Simulation summary

[RPBE//rev-vdW-DF2] dissociation step *CH₂NCC → *CH₂ + *CCN on the (111) facet of NiSi terminated by both Ni and Si: intrinsic activation energy of the surface step, from the adsorbed reactant = 0.89 eV
[r2SCAN+rVV10//rev-vdW-DF2] dissociation of adsorbed CH₃CHOH into adsorbed CH₃CHO and H on Rh(111) (remark: the same calculation in rev-vdW-DF2 missed its lab check; the slab's lower magnetic state isn't used): intrinsic activation energy of the surface step, from the adsorbed reactant = 0.77 eV
[RPBE//rev-vdW-DF2] Mo(NH)Cl₂(ad) → MoNCl₂(ad) + H(ad) on β-Mo₂N(001) (Mo/N-terminated) (remark: the barrier may be too low, as DFT didn't follow the whole path): intrinsic activation energy of the surface step, from the adsorbed reactant = 0.87 eV
[optB88-vdW//rev-vdW-DF2] reaction MoCp(CO)* → Mo(Cp)* + CO* on Mo(110) (remark: the same calculation in rev-vdW-DF2 missed its lab check; close to its periodic image, so may depend on the cell's size): intrinsic activation energy of the surface step, from the adsorbed reactant = 0.87 eV